Computed values

Si(110), with one H on each top Si atom, after adsorbing 4.8 HF per nm², removal of one surface atom as SiF2(g), 1.25 nm² cell by RPBE//r2SCAN+rVV10 (remark: not checked against measurements; a rebuilt layer, which a real surface needn't reach; an upper bound) -> energy cost of removal at the easiest site found, with any ligands abstracted from the surface 1.36 eV